A surface Zr atom (bonded to 6 O and H, and to C of the adsorbate; 1.3 Å below the adsorbate-free surface's top heavy atom) beside intact adsorbed InMe3 on hydroxylated (-111) face of monoclinic-phase ZrO2 bearing 4.5 bridging OH groups per square nanometer (surface concentration Γ = 0.75 nm⁻²) was studied in r²SCAN ΔSCF on r²SCAN+rVV10 geometries (remark: its lab check passed, but had no case like this; a bond of the surface opens; less sure for a transition metal in a compound), where its Zr 3d5/2 BE shift from the substrate signal equals 0.31 eV, its ΔBE_initial(Zr 3d5/2) vs. substrate peak equals 0.32 eV and its Zr 3d5/2 final-state shift vs. the substrate line equals -0.01 eV.